First-principles data

| compound | space group | system | functional | remark | result |
|---|---|---|---|---|---|
| diamond cubic Si | Fd-3m | Ir on a lattice site (Ir_Si) | r2SCAN with HSE06 band edges | - | q_max (stable charge states) 1 e |
| CH3 adsorbed on Rh(111) precovered with 3.0 CH2CHCH2 per nm² | - | 1.01 nm² cell | RPBE//rev-vdW-DF2 | the same calculation in rev-vdW-DF2 missed its lab check on clean surfaces | E_ads (negative if bound) -1.18 eV; change in adsorbate binding energy from the clean surface (positive = weakened, negative = strengthened) 0.24 eV |
| capture of a free electron by vapor-phase IrI(CO)3 with dissociation to IrI(CO)2⁻ + CO | - | - | r2SCAN-D4//ωB97X-D3(BJ) | not checked against measurements | 0 K thermochemical threshold energy -0.62 eV |
| one ruthenium atom on an unsupported 1H-WSe2 monolayer with a pair of selenium vacancies stacked directly above one another in the two faces | - | - | rev-vdW-DF2 on r2SCAN+rVV10 geometries | the same calculation in r2SCAN+rVV10 missed its lab check | Eb at the lowest-energy site, relative to the free atom (positive = bound) 4.83 eV; ΔETS for atom permeation, referenced to the gas-phase atom -3.14 eV; relative energy of the deepest site (zero: adatom on pristine sheet) -2.33 eV; saddle-point energy for permeation through the sheet, relative to an adatom on the pristine sheet -0.63 eV |
| polar orthorhombic (Pca2_1) HfO2, Gd on 6.25% of cation sites, Sc on 6.25% of cation sites, compensating O vacancies on 3.12% of O sites | - | unstressed, one Hf28Gd2Sc2O62 special quasi-random structure, single-domain, long axis labelled 1, positive 3 along the polarization relative to the fluorite parent phase | PBEsol | not checked against measurements | e33 piezoelectric coefficient -1.08 C m⁻²; e31 piezoelectric coefficient -0.94 C m⁻²; e32 piezoelectric coefficient -1.21 C m⁻²; e15 piezoelectric coefficient -0.06 C m⁻²; e24 piezoelectric coefficient 0.62 C m⁻² |
| OH-terminated amorphous HfO2 (6.7 OH nm⁻²) | - | surface Hf atom (bonded to 6 O, and to C of the adsorbate; 1.4 Å below the adsorbate-free surface's top heavy atom) beside intact adsorbed AlMe3, at a coverage of 0.84/nm² | PBEsol ΔSCF on r2SCAN+rVV10 geometries | its lab check passed, but had no case like this; one small patch, and a learned potential made the glass; its calibration, in a metal, may not carry over; a bond of the surface opens; less sure for a transition metal in a compound | Hf 4f7/2 BE (vs. E_vac of the adsorbate-free surface, one-point calibration to experiment) 20.95 eV |
| lone tungsten adatom on a pseudomorphic Zn monolayer film on Cu(100) | - | - | transition-state theory on PBEsol with r2SCAN+rVV10's prefactor | not checked against measurements; a lower route may have been missed; the adatom is metastable, as it's lower once it enters or rearranges the surface; functionals disagree on its spin; the added element's arrangement is assumed; the prefactor is assumed, and may be tenfold off; only a scale, as the barrier is under 3 kT | adatom-surface atom exchange rate per path at 250 °C 1.1e+11 s⁻¹; adatom-surface atom exchange rate per path at 400 °C 2.2e+11 s⁻¹ |
| Cu2O | Pn-3m | Ga on Cu's site | r²SCAN | - | nearest-neighbor Ga-O distance (charge state +2) 1.88 angstrom; Ga displacement from the ideal lattice site, charge state +2 0.74 angstrom; nearest-neighbor Ga-O distance (charge state +1) 1.93 angstrom; Ga displacement from the ideal lattice site, charge state +1 0.74 angstrom; nearest-neighbor Ga-O distance (charge state 0) 2.03 angstrom; Ga displacement from the ideal lattice site, charge state 0 0.73 angstrom |
| amorphous form of Ga2O3 | - | O atom (bonded to 3 Ga; 3.50 Å from the defect) at interstitial H (charge -1; as a hydroxyl; nearest metals Ga at 2.4 Å, Ga at 2.4 Å, Ga at 2.8 Å, Ga at 3.0 Å and Ga at 3.3 Å) | LAK on r2SCAN geometries | such values missed their lab check; a learned potential made the glass; metals trap two of the electrons, and in HSE06 such forms are almost never as stable as charge +1; includes a lasting rearrangement of the glass | ¹⁷O quadrupolar coupling constant C_Q 5.21 MHz |
| β-Si3N4(0001) with 6.0 NH2 and 6.0 NH per nm² | - | band of the wag of CH2 bonded to C and N (mixed with the umbrella of CH3 bonded to C; 2 modes per cell) at the reacting site after the step N-H* + Hf(NEtMe)4 → N-Hf(NEtMe)3* + HNEtMe, 1.5 nm² cell | r2SCAN+rVV10 | such values missed their lab check in r2SCAN+rVV10; the product may have lower forms | intensity-weighted ⟨ν̃_harm⟩ 1384 cm^-1 |
| gas-phase reaction SnMe3(NEt2) → SnMe2(NEt2) + Me | - | - | ωB97M-V//PBE0-D3(BJ) | - | BDE at 298 K 283.1 kJ mol⁻¹; ΔGr at 298 K and 1 bar 234 kJ mol⁻¹; ΔGr at 500 K and 1 bar 201 kJ mol⁻¹; ΔGr at 700 K and 1 bar 167 kJ mol⁻¹ |
| ZrNiAl-type LaPtSn | - | relaxed using the r2SCAN functional | r2SCAN + spin-orbit coupling | - | specific Sharvin conductance, (0001) plane 0.222 ×10¹⁵ S/m²; specific Sharvin conductance, (10-10) plane 0.104 ×10¹⁵ S/m²; specific Sharvin conductance, (11-20) plane 0.106 ×10¹⁵ S/m²; specific Sharvin conductance, (10-11) plane 0.203 ×10¹⁵ S/m² |